| formula | symmetry | case | functional | remark | substitution energy E_sub [eV] |
|---|---|---|---|---|---|
| α-cristobalite AlPO₄ | - | Zn on the Al site, substituted fraction x = 1/4 | LDA | doubtful: it includes the strain energy of another functional's geometry | 6.6 |
| orthorhombic MgCu₂SiS₄ | No. 31 | Ag on the Mg site, substituted fraction x = 1/4 | SevenNet-0 (machine-learned potential) | - | 2.4 |
| MnFe2Si | Fm-3m | Sn substituting for Fe, 1 in 16 | PBEsol | doubtful | 3.8 |
| monoclinic CaTiGeO₅ | No. 15 | vanadium on the Ti site, substituted fraction x = 1/4 | PBEsol | - | 2.3 |
| trigonal Ba₂Mg₆Ge₃ | No. 157 | Sn on the Ge site, substituted fraction x = 1/9 | r²SCAN+SOC | doubtful: it includes the strain energy of another functional's geometry | 0.0 |
| tetragonal Sc₄AuGa₃ | No. 123 | Pt on the Au site, substituted fraction x = 1/4 | HSE06 | - | -1.2 |
| tetragonal ordered GaAs₀.₅Sb₀.₅ | No. 122 | Se on the As site, substituted fraction x = 1/8 | SCAN | doubtful: it includes the strain energy of another functional's geometry | 0.4 |
| Ti6RuAlC4 | P-6m2 | Si substituting for Al, 1 in 4 | PBEsol | - | -0.6 |
| monoclinic ordered InSe₀.₁₂₅S₀.₈₇₅ | No. 6 | O on the S site (site 4 of 7), substituted fraction x = 1/14 | LDA | doubtful: it includes the strain energy of another functional's geometry | -1.2 |
| rhombohedral ordered Ge₀.₁₂₅Si₀.₈₇₅ | No. 166 | Sb on the Si site (next to 6 Si), substituted fraction x = 1/28 | PET-OMat-S (machine-learned potential) | - | 0.4 |
| tetragonal CoNi₃CuAl₅ | No. 99 | Zn on the Ni site (site 1 of 3), substituted fraction x = 1/12 | r2SCAN | doubtful: it includes the strain energy of another functional's geometry | 1.4 |
| hexagonal Cu₃P | No. 185 | Si on the P site, substituted fraction x = 1/6 | PET-OMAD-S (machine-learned potential) | - | -0.2 |
| orthorhombic FeCoAl₂ | No. 51 | Ge on the Al site (next to 2 Co and 6 Fe), substituted fraction x = 1/16 | r2SCAN | doubtful: the cells may be in different spin or electronic states, so their differences needn't come from the stated change | 0.2 |
| tetragonal CaLa₄Te₅ | No. 87 | P on the Te site (next to 1 Ca and 5 La), substituted fraction x = 1/15 | HSE06 | doubtful: it includes the strain energy of another functional's geometry | -0.3 |
| tetragonal BaCo₂N₂ | No. 140 | C on the N site, substituted fraction x = 1/12 | HSE06 | - | 0.9 |
| triclinic SnSiTe₃ | No. 2 | As on the Te site (site 2 of 3), substituted fraction x = 1/18 | HSE06 | doubtful: it includes the strain energy of another functional's geometry | 1.1 |
| anti-ThCr2Si2-type La₂BiO₂ | - | F on the O site, substituted fraction x = 1/10 | r2SCAN | - | -0.5 |
| trigonal ZrPt₃Se₅Te₃ | No. 156 | S on the Se site (site 5 of 5), substituted fraction x = 1/15 | rVV10 | - | -0.5 |
| TiV4W | F-43m | Ta substituting for V, 1 in 16 | PBEsol | - | 0.5 |
| rhombohedral Y₂BiTe | No. 166 | S on the Te site, substituted fraction x = 1/7 | LDA | doubtful: it includes the strain energy of another functional's geometry | -1.2 |
| tetragonal Ta₂Co | No. 140 | Si on the Co site, substituted fraction x = 1/8 | r2SCAN | - | -1.2 |
| trigonal Ni₅Cu₃In₄ | No. 156 | Pb on the In site (next to 3 Cu, 3 In and 8 Ni), substituted fraction x = 1/12 | PBEsol | - | 1.0 |
| BGO (Bi₄Ge₃O₁₂) | - | Ag on the Ge site, substituted fraction x = 1/6 | r2SCAN | - | 7.9 |
| tetragonal ScAg₂Sb | No. 123 | Nb on the Sc site, substituted fraction x = 1/8 | MACE-MPA-0 (machine-learned potential) | - | 1.8 |
| Mg4CuIn | C2/c | Li substituting for Mg (13-fold site), 1 in 16 | PET-MAD-S 1.6 (machine-learned potential) | - | -0.1 |
| rhombohedral Ca₃Mg₇Zn₂ | No. 166 | Ag on the Zn site, substituted fraction x = 1/8 | r²SCAN+SOC | doubtful: it includes the strain energy of another functional's geometry | -0.2 |
| orthorhombic Ta₂Zn₃Al₃ | No. 47 | Ga on the Zn site (next to 4 Al, 4 Ta and 4 Zn), substituted fraction x = 1/12 | rev-vdW-DF2 | doubtful: it includes the strain energy of another functional's geometry | 0.2 |
| delta-AuSn | P63/mmc | Ti substituting for Sn, 1 in 16 | PBEsol | doubtful | 0.9 |
| Au3Ag2Bi3 | P63/mcm | Cd substituting for Ag, 1 in 8 | PBEsol | - | -0.2 |
| D03 Fe₃Al | - | Ir on the Fe site (next to 8 Fe), substituted fraction x = 1/24 | MS1 | doubtful: it includes the strain energy of another functional's geometry | -0.2 |
| trigonal Cd₂HgSSe₂ | No. 156 | Te on the Se site (next to 1 Cd and 3 Hg), substituted fraction x = 1/8 | PET-OMat-S (machine-learned potential) | - | 0.3 |
| hexagonal Zr₅CoPb₃ | No. 193 | Al on the Co site, substituted fraction x = 1/4 | HSE06 | - | -1.0 |